LDA predicts that Hf3ZrCN2 (R3m) (+3% uniaxial strain along [11-20]) has an electronic density of states near the Fermi level (within about 0.2 eV) of 0.438 states/eV per atom.

MS1 gives Ti4Si2CN (P-3m1, trigonal) an electronic density of states near the Fermi level (within about 0.2 eV) of 0.372 states/eV per atom.

r²SCAN gives VSiO2 (R-3m, rhombohedral) an electronic density of states near the Fermi level (within about 0.2 eV) of 0.628 states/eV per atom and a mean carrier speed at the Fermi energy of 3.653 10⁵ m/s.

LDA gives CoPtNi3Al3 (Amm2) an electronic density of states near the Fermi level (within about 0.2 eV) of 0.635 states/eV per atom.

GGA-PBEsol predicts that BaAg2GeSSe3 (Cm, monoclinic) (ε_[100] = -0.75%, uniaxial) has an electronic density of states near the Fermi level (within about 0.2 eV) of 0.011 states/eV per atom, a strain energy per atom of 0.132 meV/atom and a uniaxial stress (tension positive) of -0.187 GPa.

r²SCAN predicts that La2MnFe3As4 (P-4m2) (remark: not the ground state) has an electronic density of states near the Fermi level (within about 0.2 eV) of 0.657 states/eV per atom, a spin polarization near the Fermi level of -51.10 % and a maximum local spin moment of 3.958 μB.

HSE gives TaAl5 (R32) an electronic density of states near the Fermi level (within about 0.2 eV) of 0.162 states/eV per atom.

HSE predicts that CsCl-type IrAl (ε_[110] = +2%, uniaxial) has an electronic density of states near the Fermi level (within about 0.2 eV) of 0.162 states/eV per atom and a mean carrier speed at the Fermi energy of 6.277 10⁵ m/s.